- ordered W0.75Mo0.25Se2 (P-6m2): r2SCAN+rVV10 (remark: without LO-TO splitting) maximum zone-center phonon frequency (no LO-TO splitting) 355 cm-1
- RuCu3Ni2 (P3m1): r2SCAN meta-GGA atomic volume 11.7 Å^3/atom
- Al4PAs2Sb (I-4): HSE06 hybrid DFT atomic volume 23.7 Å^3/atom
- Ca3MoO6 (R-3): HSE06 hybrid DFT calculated E_gap 4.11 eV
- PdP2 (C2/c): MGGAC calculated E_gap 0.71 eV [lab value: band gap 0.65 eV]
- Li3ScAs2 (P-3m1): r2SCAN meta-GGA (remark: without LO-TO splitting) maximum zone-center phonon frequency (no LO-TO splitting) 476 cm-1
- TiMo6Ga (Amm2): rMS-RPBEl (remark: doubtful: the average over energy may be far from the value at the Fermi level itself, and can even change the other way) DOS within ~0.2 eV of EF 0.817 states/eV per atom
- In2Al2P3As (P-4m2), +3% uniaxial strain along [110]: GFN1-xTB (tight binding) atomic volume 24.2 Å^3/atom
- Ga3B2NAs4 (R3m): GGA-PBEsol atomic volume 16.5 Å^3/atom
- AsCu3 (Pm-3m), at 3 GPa: DFT-LDA wavenumber of the lowest-lying optical phonon at the Brillouin zone centre (negative if imaginary) 130.1 cm-1
- CsNaPbF6 (P312): optB88-vdW electron effective mass 1.28 m_e
- ordered Sn0.5Si2.5N4 (Pm): DFT-LDA atomic volume 11.1 Å^3/atom
- TiAlH6 (R-3): HSE06 hybrid DFT (remark: doubtful: a missing or small moment may come from starting with too little spin, or none) calculated E_gap 0.00 eV
- BaAu2Sn2 (I4/mmm), +4.5% shear strain between [110] and [001]: GGA-PBEsol wavenumber of the lowest-lying optical phonon at the Brillouin zone centre (negative if imaginary) 44.98 cm-1
- GaAl5N3P3 (P3m1): HSE06 hybrid DFT (remark: doubtful: it includes the strain energy of another functional's geometry) heat of formation -0.75 eV per atom
- CaCuF6 (R-3), +1.6% biaxial strain in the (0001) plane: HSE06 hybrid DFT total magnetic moment per atom 0.12 μB per atom